Simulation summary

(021)-oriented Sm2Ir3Ge5 surface (Ibam) / r²SCAN / surface energy per unit area: 1.39 J/m²
NiAs-type FeSb (P63/mmc), (11-22) surface / r²SCAN / surface energy per unit area: 0.65 J/m²
(011)-oriented CdVO3 surface (Pnma) / r²SCAN / surface energy per unit area: 0.76 J/m²
MgZrO3 (R-3), (10-14) surface / r²SCAN / surface energy per unit area: 1.12 J/m²
(100)-oriented Sn5S6 surface (P-1) / r²SCAN / surface energy per unit area: 0.08 J/m²
(103)-oriented Mn2CoSn surface (Imm2) / r²SCAN / surface energy per unit area: 1.12 J/m²
(101)-oriented Li2CaGeSe4 surface (I-42m) / r²SCAN / surface energy per unit area: 0.42 J/m²
(310)-oriented CaAg9Al2 surface (I41/amd) / r²SCAN / surface energy per unit area: 0.96 J/m²
(107)-oriented CaCu6As4 surface (I4/mmm) / r²SCAN / surface energy per unit area: 0.57 J/m²
Cr7(PO4)6 (P-1), (001) surface / r²SCAN / surface energy per unit area: 0.69 J/m²
(011)-oriented Li2Nd3In4 surface (Amm2) / r²SCAN / surface energy per unit area: 0.91 J/m²
(105)-oriented Ti2PdCu2 surface (Immm) / r²SCAN / surface energy per unit area: 1.88 J/m²
FeCo2Sn3 (Pmma), (100) surface / r²SCAN / surface energy per unit area: 1.14 J/m²
(112)-oriented AgZnInTe3 surface (Cm) / r2SCAN+rVV10 / surface energy per unit area: 0.41 J/m²
(411)-oriented Ti4Ni4Ge7 surface (I4/mmm), spin-paired calculation / r²SCAN / surface energy per unit area: 1.57 J/m²
(001)-oriented Sb2C4O5F12 surface (C2/c) / r2SCAN+D4 / surface energy per unit area: 0.12 J/m²
(0001)-oriented KNa2ScI6 surface (R3) / r2SCAN+rVV10 / surface energy per unit area: 0.11 J/m²
marcasite-type RuP2 (Pnnm), (001) surface / r²SCAN / surface energy per unit area: 1.84 J/m²
Co3PdN (Pm-3m), (111) surface / r²SCAN / surface energy per unit area: 1.94 J/m²
RbTlGeS3 (C2/m), (010) surface / r2SCAN+rVV10 / surface energy per unit area: 0.21 J/m²
(102)-oriented Cu2InAlS4 surface (I-4) / r²SCAN / surface energy per unit area: 0.64 J/m²
(010)-oriented β-TiCu3 surface / r²SCAN / surface energy per unit area: 2.08 J/m²
(211)-oriented Ga2GeSe surface (I-42d) / r2SCAN+rVV10 / surface energy per unit area: 0.81 J/m²
Al2VO5 (C2/c), (10-1) surface / r²SCAN (remark: may be polar) / surface energy per unit area: 1.31 J/m²